Task: estimate the r2SCAN result for trigonal CsMgBiBr6 in #149.
Answer: ρ 3.831 g/cc, average nearest-neighbor distance ⟨d_NN⟩ 2.819 Å, a-axis lattice constant 7.188 Å, length of lattice vector c 8.191 Å and mean distance d_avg of the 6 nearest atoms from the Mg site 2.694 Å

Q: What does r2SCAN give for full-Heusler ZrRu2Sn (+1% biaxial strain in the (001) plane)?
A: The ρ is 10.14 g/cc, the average nearest-neighbor distance ⟨d_NN⟩ is 2.798 Å, the shortest Zr–neighbor distance in the first coordination shell is 2.798 Å, the longest Zr bond length in the first coordination shell is 2.798 Å and the ε_⊥ (normal to the (001) plane) is -0.694 %.

Task: estimate the r2SCAN result for triclinic Ni3V2O8 in #2.
Answer: ρ 4.580 g/cc, average nearest-neighbor distance ⟨d_NN⟩ 1.763 Å, a-axis lattice constant 5.058 Å, unit-cell edge length b 5.139 Å, length of lattice vector c 6.486 Å and average Ni-site bond length (first coordination sphere) 1.961 Å
As measured, Ni3V2O8 (Cmce) has a density of 4.86 g/cm³ (powder, X-ray density, X-ray and neutron diffraction).

Task: estimate the HSE06 result for tetragonal Nb4Co4Ga2BiSb in #82.
Answer: ρ 9.117 g/cc, average nearest-neighbor distance ⟨d_NN⟩ 2.457 Å, a-axis lattice constant 5.817 Å, length of lattice vector c 11.60 Å, average distance d_avg from Sb to the 4 nearest atoms 2.512 Å and average distance d_avg from Bi to the 4 nearest atoms 2.562 Å

Task: estimate the r2SCAN result for tetragonal Sc2VMoGa2 in #115.
Answer: ρ 5.905 g/cc, average nearest-neighbor distance ⟨d_NN⟩ 2.696 Å, a-axis lattice constant 3.767 Å, length of lattice vector c 7.454 Å and mean distance d_avg of the 5 nearest atoms from the Sc site 2.798 Å

Q: What does r2SCAN give for tetragonal ZrInSe in #129?
A: The ρ is 7.215 g/cc, the average nearest-neighbor distance ⟨d_NN⟩ is 2.825 Å, the a-axis lattice constant is 3.881 Å, the length of lattice vector c is 8.710 Å and the mean distance d_avg of the 4 nearest atoms from the In site is 2.744 Å.

Q: What does r2SCAN give for CaLaPd in Cmcm?
A: The ρ is 4.976 g/cc, the average nearest-neighbor distance ⟨d_NN⟩ is 3.046 Å, the a-axis lattice constant is 4.046 Å, the length of lattice vector c is 4.332 Å and the mean distance d_avg of the 9 nearest atoms from the Pd site is 3.080 Å.

Task: estimate the r2SCAN result for tetragonal SrBeSi2As4 in #82.
Answer: ρ 4.113 g/cc, average nearest-neighbor distance ⟨d_NN⟩ 2.426 Å, a-axis lattice constant 6.302 Å, length of lattice vector c 9.199 Å and mean distance d_avg of the 4 nearest atoms from the Sr site 2.956 Å

Q: What does r2SCAN give for SrAuNiZn in R3m?
A: The ρ is 7.811 g/cc, the average nearest-neighbor distance ⟨d_NN⟩ is 2.649 Å, the a-axis lattice constant is 4.378 Å, the length of lattice vector c is 15.70 Å and the mean distance d_avg of the 6 nearest atoms from the Au site is 2.560 Å.

Task: estimate the r²SCAN+rVV10 result for trigonal NiPSe in #156.
Answer: ρ 5.790 g/cc, average nearest-neighbor distance ⟨d_NN⟩ 2.288 Å, a-axis lattice constant 3.509 Å, length of lattice vector c 4.535 Å and mean distance d_avg of the 3 nearest atoms from the Se site 2.377 Å

Task: estimate the r2SCAN result for LiCdP in R-3m.
Answer: ρ 4.355 g/cc, average nearest-neighbor distance ⟨d_NN⟩ 2.582 Å, a-axis lattice constant 4.323 Å, length of lattice vector c 21.25 Å and mean distance d_avg of the 4 nearest atoms from the Cd site 2.677 Å

Q: What does r2SCAN give for TiVGeSi3 in C2?
A: The ρ is 5.176 g/cc, the average nearest-neighbor distance ⟨d_NN⟩ is 2.509 Å, the a-axis lattice constant is 4.724 Å, the unit-cell edge length b is 8.196 Å, the length of lattice vector c is 4.847 Å and the angle β between the conventional lattice vectors a and c is 119.0 deg.

Task: estimate the r2SCAN result for Hf2Mn in I4/mmm.
Answer: ρ 12.80 g/cc, average nearest-neighbor distance ⟨d_NN⟩ 2.720 Å, a-axis lattice constant 3.203 Å, length of lattice vector c 10.42 Å and mean distance d_avg of the 14 nearest atoms from the Hf site 3.073 Å

Q: What does r2SCAN give for orthorhombic TaTiCo in #46?
A: The ρ is 10.72 g/cc, the average nearest-neighbor distance ⟨d_NN⟩ is 2.530 Å, the average distance d_avg from Ta to the 15 nearest atoms is 2.943 Å and the average distance d_avg from Ti to the 15 nearest atoms is 2.940 Å.

Task: estimate the r2SCAN result for tetragonal NbIr2Cu in #139.
Answer: ρ 15.53 g/cc, average nearest-neighbor distance ⟨d_NN⟩ 2.700 Å, a-axis lattice constant 3.983 Å, length of lattice vector c 7.293 Å and mean distance d_avg of the 12 nearest atoms from the Nb site 2.739 Å

Q: What does r2SCAN give for hexagonal Mg4Te3Se in #186?
A: The ρ is 3.661 g/cc, the average nearest-neighbor distance ⟨d_NN⟩ is 2.663 Å, the a-axis lattice constant is 8.965 Å, the length of lattice vector c is 7.286 Å, the average distance d_avg from Te to the 4 nearest atoms is 2.792 Å and the average distance d_avg from Se to the 4 nearest atoms is 2.597 Å.

Q: What does r2SCAN give for tetragonal AlGa3N4 in #121?
A: The ρ is 5.449 g/cc, the average nearest-neighbor distance ⟨d_NN⟩ is 1.911 Å, the a-axis lattice constant is 4.466 Å, the length of lattice vector c is 8.928 Å and the mean distance d_avg of the 4 nearest atoms from the Al site is 1.888 Å.

Task: estimate the r2SCAN result for tetragonal Tl2HSBr in #99.
Answer: ρ 6.540 g/cc, average nearest-neighbor distance ⟨d_NN⟩ 2.473 Å, a-axis lattice constant 5.795 Å, length of lattice vector c 3.946 Å and mean distance d_avg of the 18 nearest atoms from the Br site 3.845 Å

Task: estimate the HSE06 result for triclinic Mg2Hg4Se3S3 in #1.
Answer: ρ 6.184 g/cc, average nearest-neighbor distance ⟨d_NN⟩ 2.524 Å, a-axis lattice constant 6.892 Å, unit-cell edge length b 7.290 Å, length of lattice vector c 7.296 Å and average distance d_avg from S to the 4 nearest atoms 2.524 Å

Q: What does r2SCAN give for monoclinic MgTiO3 in #12?
A: The ρ is 3.479 g/cc, the average nearest-neighbor distance ⟨d_NN⟩ is 1.855 Å, the a-axis lattice constant is 12.76 Å, the unit-cell edge length b is 3.165 Å, the length of lattice vector c is 5.809 Å and the angle β between the conventional lattice vectors a and c is 102.0 deg.
Experiment gives MgTiO3 (R-3) a density of 3.89 g/cm³.

Q: What does HSE06 give for monoclinic NaTe in #12?
A: The ρ is 4.067 g/cc, the average nearest-neighbor distance ⟨d_NN⟩ is 2.991 Å, the a-axis lattice constant is 6.619 Å, the unit-cell edge length b is 6.379 Å, the length of lattice vector c is 6.502 Å and the angle β between the conventional lattice vectors a and c is 116.4 deg.

Task: estimate the r2SCAN result for hexagonal KGeSb in #186.
Answer: ρ 4.023 g/cc, average nearest-neighbor distance ⟨d_NN⟩ 2.971 Å, a-axis lattice constant 4.149 Å, length of lattice vector c 12.93 Å and mean distance d_avg of the 3 nearest atoms from the Sb site 2.733 Å

Task: estimate the r2SCAN result for tetragonal CaTiN2 in #122.
Answer: ρ 3.366 g/cc, average nearest-neighbor distance ⟨d_NN⟩ 2.044 Å, a-axis lattice constant 5.378 Å, length of lattice vector c 7.910 Å and mean distance d_avg of the 4 nearest atoms from the Ti site 1.923 Å

Task: estimate the r2SCAN result for cubic Sr6PbO8 in #225.
Answer: ρ 5.377 g/cc, average nearest-neighbor distance ⟨d_NN⟩ 2.405 Å, a-axis lattice constant 10.21 Å and mean distance d_avg of the 6 nearest atoms from the Pb site 2.236 Å